First-principles data

We ran GGA-PBE on AgZr₂ intermetallic (space group I4/mmm) and found that its mass per unit volume is 7.479 g/cm^3, its avg. NN distance r_NN is 3.040 Å, its a is 3.263 Å, its unit cell dimension c is 12.11 Å and its mean distance between the silver site and the 12 closest atoms is 3.114 Å. Experiment gives it a = 3.253 Å (C11b).